Simulation summary

1. monoclinic P21/c phase of Hf₀.₅Zr₀.₅O₂ with 6.25 cat.% Sc, a compensating O-vacancy site fraction of 1.56% and an uncompensated one of 3.12%, cell and ions relaxed to zero stress, single Hf₁₅Zr₁₅Sc₂O₆₁ SQS cell: PBEsol (remark: not checked against measurements) calculated band gap (counting any defect levels) 1.09 eV